Simulation summary

At the DFT-HSE06 level, Li4Dy3TmTe8 (No. 166) (remark: 4f levels left out) shows a calculated band gap of 1.55 eV.
At the DFT-HSE06 level, CaRu2PN (No. 63) shows a calculated band gap of 0.00 eV.
According to DFT-HSE06, Mg3CoO4 (No. 65) has a calculated band gap of 4.41 eV.
At the DFT-HSE06 level, Mg2WMoN4 (No. 187) shows a calculated band gap of 1.04 eV.
According to DFT-HSE06, Nd(NO3)3·6H2O (No. 2) (remark: 4f levels left out) has a calculated band gap of 5.36 eV.
According to DFT-HSE06, ZnNi4O5 (No. 12) has a calculated band gap of 3.90 eV.
At the DFT-HSE06 level, Cs2KTlCl6 (No. 225) shows a calculated band gap of 3.76 eV.
At the DFT-HSE06 level, NiPt (No. 141) shows a calculated band gap of 0.00 eV. As measured, Pt0.5Ni0.5 (alloy, disordered fcc, Fm-3m) has a band gap of 0 eV (a metal, no gap).